Compound; Space group; Case; Functional; Result
TiIn; -; (001) film, about 10 Å thick ({10-10} on the underlying hexagonal axes), with Ga for the outermost In; DFT-PBEsol; "mean distance to the closest neighbouring atom 2.817 Å; vertical distance between the top and bottom atoms 8.004 Å; nearest-neighbour separation between a substitutional atom and the host film 2.719 Å"
ErPd₂In(110) slab; Fm3̄m; 9.4 Å thick film; DFT-PBEsol; "mean distance to the closest neighbouring atom 2.794 Å; film thickness measured between the outermost atomic centers 7.681 Å; minimum interatomic distance 2.779 Å"
LaCo2B2; I4/mmm; (100) surface, 7.1 Å film; DFT-r2SCAN; "mean distance to the closest neighbouring atom 2.122 Å; film thickness measured between the outermost atomic centers 5.565 Å; minimum interatomic distance 1.896 Å"
Rb₂UO₄ (rubidium monouranate); I4/mmm; (100) surface, 8.7 Å thick film; DFT-HSE06; "mean distance to the closest neighbouring atom 2.252 Å; film thickness measured between the outermost atomic centers 6.560 Å; minimum interatomic distance 1.853 Å"
LaZrPd₂(110) slab; P4/mmm; 7.1 Å thick film; DFT-r2SCAN; "mean distance to the closest neighbouring atom 2.838 Å; film thickness measured between the outermost atomic centers 5.440 Å; minimum interatomic distance 2.681 Å"
BaCuSi(001) slab; P2₁3; 6.5 Å thick film; DFT-r2SCAN; "mean distance to the closest neighbouring atom 2.517 Å; film thickness measured between the outermost atomic centers 5.279 Å; minimum interatomic distance 2.235 Å"
Sc₃Pt₂In(101) slab; P4/mmm; 9.4 Å thick film; DFT-r2SCAN; "mean distance to the closest neighbouring atom 2.746 Å; film thickness measured between the outermost atomic centers 7.987 Å; minimum interatomic distance 2.614 Å"
SrPb₂Te₃(101̄0) slab; P3̄m1; 11.9 Å thick film; DFT-HSE06; "mean distance to the closest neighbouring atom 3.078 Å; film thickness measured between the outermost atomic centers 10.84 Å; minimum interatomic distance 2.927 Å"
Mg₅Ni(101) slab; P4/mmm; 9.0 Å thick film; DFT-r2SCAN; "mean distance to the closest neighbouring atom 2.738 Å; film thickness measured between the outermost atomic centers 9.079 Å; minimum interatomic distance 2.456 Å"
BaMgGaSn₂(100) slab; I4̄m2; 9.4 Å thick film; DFT-r2SCAN; "mean distance to the closest neighbouring atom 2.966 Å; film thickness measured between the outermost atomic centers 7.491 Å; minimum interatomic distance 2.798 Å"
K₂AgVCl₆(101̄0) slab; P3̄m1; 17.8 Å thick film; DFT-r2SCAN; "mean distance to the closest neighbouring atom 2.592 Å; film thickness measured between the outermost atomic centers 16.00 Å; minimum interatomic distance 2.385 Å"
NbRhAl₂(110) slab; P4/mmm; 6.2 Å thick film; DFT-r2SCAN; "mean distance to the closest neighbouring atom 2.594 Å; film thickness measured between the outermost atomic centers 4.212 Å; minimum interatomic distance 2.512 Å"